Calculations on Sr2LaH7 in No. 71 with r2SCAN+rVV10 yield a formation energy of -0.66 eV per atom.
With r2SCAN meta-GGA, we obtain for Ag3SbTe4 in No. 121 a formation energy of -0.06 eV per atom.